We ran r²SCAN+rVV10 on a top La atom (originally bonded to 9 F) carrying 1 H (the surface has 1 F fewer) on (0001)-oriented LaF3 surface (surface unit cell of 1.33 nm²) and found that its Bader charge of the La atom is 2.33 e, its outward displacement of the La atom is -0.01 Å, its length of the La atom's shortest bond to the surface is 2.37 Å and its number of the La atom's remaining bonds to the surface is 8.